First-principles data

Compound & Symmetry & Functional & Onset of strong absorption (10 per μm) [eV] & Reflectance at 589 nm [%] & Refractive index at 589 nm & Extinction coefficient at 589 nm & Refractive index at 193 nm & Extinction coefficient at 193 nm \\
\hline
SiBr₄ (silicon(IV) bromide) & C2/c, No. 15 & HSE06+D3 & 6.033 & 6.922 & 1.714 & 0.000 & 2.215 & 0.225 \\